Computed values

HSE06 run on Be4Sr3Si4B4O21 (space group P21) finished: calculated band gap = 7.66 eV
r2SCAN run on CaMg5Pd (space group Cmcm) finished: density = 2.80 g/cm³, energy above competing phases = 18 meV/atom, cohesive energy = 2.38 eV/atom, states at Fermi level = 0.40 per eV per atom
r2SCAN run on Ga8As7N (space group F-43m) finished: net magnetic moment = 0.00 μB/atom
r2SCAN+rVV10 run on Sr3Li2Ge3(010) surface (space group Cmcm) finished: surface energy = 0.83 J/m2
PBEsol, for the best-conducting or the mean polarisation run on Hf2MgLuN4 (space group Imma), wavelength: 633, thickness: 10 finished: energy of the lowest plasmon for the best-conducting or the mean polarisation = 1.76 eV
r2SCAN run on Ta3W2Al (space group P4/mmm), (103) surface finished: surface energy = 2.83 J/m2
r2SCANh run on AlIn2P3 (space group P3m1) (remark: without LO-TO splitting) finished: highest zone-center phonon frequency = 439 cm-1
PBEsol run on Ga5Zn3La2 (space group P-4m2) finished: formation energy = -0.55 eV/atom
r2SCAN run on TaHgO3 (space group P-4n2) finished: lattice thermal conductivity along a at 300 K by the Boltzmann equation in r2SCAN = 1.91 W/(m K), lattice thermal conductivity along b at 300 K by the Boltzmann equation in r2SCAN = 1.91 W/(m K), lattice thermal conductivity along c at 300 K by the Boltzmann equation in r2SCAN = 2.11 W/(m K), free path beyond which half of the heat is carried at 300 K by the Boltzmann equation in r2SCAN = 7.3 nm, mean lattice thermal conductivity with one isotope of each element at 300 K by the Boltzmann equation in r2SCAN = 2.00 W/(m K), share of the heat-carrying phonons' scattering that is by four-phonon collisions at 300 K by the Boltzmann equation in r2SCAN = 9.1 %
r2SCAN run on AlBe4Pt(10-11) surface (space group P-6m2) finished: surface energy = 1.83 J/m2
HSEsol run on LiBe2GaTe4 (space group I-42m) finished: volume = 24.9 Å³/atom
r2SCAN+U run on V3Na2O7 (space group P-3), temperature: 300 finished: share of the heat-carrying phonons' scattering that is by four-phonon collisions at 300 K by the Boltzmann equation in r2SCAN+U = 11.9 %, free path beyond which half of the heat is carried at 300 K by the Boltzmann equation in r2SCAN+U = 11.1 nm
r2SCAN run on Sc3Al8Ge (space group C2/m) finished: resistivity at 300 K of a square wire 8 nm wide in r2SCAN = 27.1 μΩ cm
r2SCAN run on NaSi3As (space group R3m) finished: formation energy = -0.14 eV/atom
r2SCAN+rVV10, with independent particles run on SnThS (space group P4/nmm) finished: film's extinction coefficient k at 193 nm = 2.13, film's refractive index n at 193 nm = 1.87, thickness for an optical density of 3 at 193 nm = 50 nm
PBEsol run on Ga2Li (space group P63/mmc), compare: mixture finished: volume in PBEsol = 16.66 Å³ per atom, formation energy in PBEsol = -0.253 eV per atom
r2SCAN+rVV10 run on In4Bi3Sb (space group Fm-3m) finished: shear modulus = 10 GPa, Young's modulus = 25 GPa
HSE06 run on Cd3I5Cl (space group P31m) finished: least vertical distance from the electrons' band to the next, near its edge, in HSE06, up to 5 eV = 0.20 eV, limited density-of-states mass of the electrons in HSE06 = 0.34 mₑ
r2SCAN run on Ti4CN3 (space group R-3m) finished: ratio of the second-greatest to the greatest of the three principal plasma energies = 1, share of sunlight that a flat surface absorbs = 36 %, transmittance of daylight through a film 10 nm thick = 61 %, plasmonic quality −ε1/ε2 at 633 nm = 0.65, reflectance at 633 nm = 46 %, contrast of the reflectance between polarisations at 633 nm = 3 points
HSE06, of the electrons alone, at long wavelengths run on BeS (space group P63/mmc) finished: birefringence = 0.100, refractive index = 2.841
r2SCAN, from the Fermi surface run on GaZn2Cu3 (space group P-3m1) finished: mean plasma frequency = 8.67 eV
HSE06, on the structure from r2SCAN+U run on NbFeO4 (space group Pbcn) finished: electronic permittivity = 5.51
r2SCAN run on W2Sn3O9(110) surface (space group P213) finished: surface energy = 0.28 J/m2
r2SCAN run on Mn3Co3Ge2Te4 (space group P-6m2) (remark: the magnetic order is undecided) finished: largest atomic moment = 3.76 μB, magnetisation = 0.67 T, size of the spin polarisation at Fermi level = 9 %, lead of parallel spins over the best other order = 3 meV per magnetic atom